Computed values

Within r2SCAN+D4, the (112) facet of chalcopyrite ZnGeSb<sub>2</sub> (remark: may be polar) is found to have a specific surface energy of 0.69 J/m^2.

The (10-11) facet of MgAl<sub>2</sub>(CN<sub>2</sub>)<sub>4</sub> in R-3m was studied in r2SCAN+rVV10 (remark: may be polar), where its specific surface energy equals 0.72 J/m^2.

Within r2SCAN, the (100) facet of Mn<sub>2</sub>Pd in Fd-3m (remark: perhaps lowered by a distortion) is found to have a specific surface energy of 0.40 J/m^2.

The (101) facet of WNi<sub>4</sub> in I4/m (treated as non-magnetic) was studied in r2SCAN, where its specific surface energy equals 3.10 J/m^2.

The (10-12) facet of Zr<sub>3</sub>O in P6<sub>2</sub>22 was studied in PBEsol, where its specific surface energy equals 1.91 J/m^2.

Within r2SCAN+D4, the (100) facet of BiSb in C2/m is found to have a specific surface energy of 0.22 J/m^2.

Within r2SCAN, the (100) facet of rock-salt CrN is found to have a specific surface energy of 1.77 J/m^2.

Within r2SCAN, the (10-14) surface of LuFe2CrO6 in R3 (remark: may be polar) is found to have a specific surface energy of 1.59 J/m^2.

Within r2SCAN+rVV10, the (110) facet of dry ice (CO<sub>2</sub>) is found to have a specific surface energy of 0.15 J/m^2.

The (001) surface of AlVBO4 in Imma was studied in r2SCAN, where its specific surface energy equals 0.88 J/m^2.

Within r2SCAN, the (01-15) facet of La<sub>2</sub>TiNbO<sub>3</sub>N<sub>3</sub> in R3 is found to have a specific surface energy of 1.49 J/m^2.

Within r2SCAN, the (010) facet of Na<sub>3</sub>Sr<sub>5</sub>Nb<sub>4</sub>V<sub>4</sub>O<sub>24</sub> in C2 is found to have a specific surface energy of 1.21 J/m^2.

Within r2SCAN, the (0001) facet of K<sub>4</sub>CdSbAs in R3m is found to have a specific surface energy of 0.15 J/m^2.

Within r2SCAN, the (11-20) facet of Al<sub>2</sub>IrO<sub>6</sub> in P-31m is found to have a specific surface energy of 1.76 J/m^2.

The (100) facet of CsEu<sub>2</sub>F<sub>7</sub> in C2/m was studied in r2SCAN+rVV10, where its specific surface energy equals 0.52 J/m^2.

Within r2SCAN, the (221) facet of V<sub>3</sub>Zn<sub>2</sub>N in P4<sub>1</sub>32 is found to have a specific surface energy of 2.57 J/m^2.

Within r2SCAN+rVV10, the (116) surface of MgCd2TeSe2 in I-4m2 is found to have a specific surface energy of 0.46 J/m^2.

Within r2SCAN, the (110) facet of AgNiO<sub>3</sub> in Cmmm is found to have a specific surface energy of 0.93 J/m^2.

The (310) facet of thiospinel ZnCr<sub>2</sub>S<sub>4</sub> was studied in r2SCAN, where its specific surface energy equals 0.99 J/m^2.

Within r2SCAN+rVV10, the (201) facet of Bi<sub>2</sub>Mg<sub>10</sub>Te<sub>7</sub> in C2 is found to have a specific surface energy of 0.52 J/m^2.

Within r2SCAN, the (01-13) surface of Ti3CrCo6Si2 in P3m1 is found to have a specific surface energy of 2.50 J/m^2.

The (10-11) facet of Zr<sub>3</sub>Ta<sub>2</sub>N<sub>4</sub> in P6<sub>3</sub>/mmc was studied in PBEsol, where its specific surface energy equals 2.40 J/m^2.

The (111) surface of Ca3YAlTi3O12 in P1 was studied in r2SCAN, where its specific surface energy equals 1.45 J/m^2.

Within r2SCAN, the (201) facet of Cs<sub>4</sub>Zn<sub>3</sub>CrO<sub>8</sub> in P-4 (treated as non-magnetic) (remark: perhaps lowered by a distortion) is found to have a specific surface energy of 0.36 J/m^2.